Calculations on a free-standing (100) film of 8 cation layers cut from tetragonal (P42/nmc) HfO2 (indexed on a 3.6 × 3.6 × 5.2 Å cell, with 3 × (O replaced by NH) on each face per 37 Å² cell) with r²SCAN on r²SCAN+rVV10 geometries (remark: not checked against measurements; it may have no barrier to the lower form; sensitive to the arrangement of H; only metastable) yield an absolute difference in E_vac between the top and bottom surfaces of 0.00 eV.
Calculations on an unsupported 6-cation-layer ZrO2 (110) slab cleaved from the tetragonal P42/nmc phase (indexed on a 3.6 × 3.6 × 5.2 Å cell, with 2 NH3 taken up on each face per 26 Å² cell) with HSE06 on r²SCAN+rVV10 geometries (remark: not checked against measurements; it may have no barrier to the lower form; sensitive to the arrangement of H; only metastable) yield an absolute difference in E_vac between the top and bottom surfaces of 0.01 eV and a change in ionization potential relative to the bare film (from the bulk VBM, averaged over both surfaces) of -2.68 eV.
Calculations on a slab model of the monoclinic Hf0.5Zr0.5O2 (010) surface (P21/c, free-standing, 6 cation layers) (Hf and Zr in alternate planes, with 2 HCl taken up on each face per 27 Å² cell) with r²SCAN+rVV10 (remark: not checked against measurements; sensitive to the arrangement of H) yield an absolute difference in E_vac between the top and bottom surfaces of 0.01 eV and a change in ionization potential relative to the bare film (from the bulk VBM, averaged over both surfaces) of 0.32 eV.
Calculations on a free-standing (001) film of 6 cation layers cut from θ (C2/m) Al2O3 (indexed on a 11.8 × 2.9 × 5.6 Å cell, 2×1 cell, with 2 HCl taken up on each face per 34 Å² cell) with r²SCAN on r²SCAN+rVV10 geometries (remark: not checked against measurements; sensitive to the arrangement of H) yield an absolute difference in E_vac between the top and bottom surfaces of 0.00 eV.
With r²SCAN+rVV10, we obtain for the 6-cation-layer brookite TiO2(100) slab in vacuum (indexed on a 9.2 × 5.4 × 5.1 Å cell, with 1 HF taken up on each face per 28 Å² cell) (remark: not checked against measurements; sensitive to the arrangement of H) an absolute difference in E_vac between the top and bottom surfaces of 0.00 eV and a change in ionization potential relative to the bare film (from the bulk VBM, averaged over both surfaces) of 0.17 eV.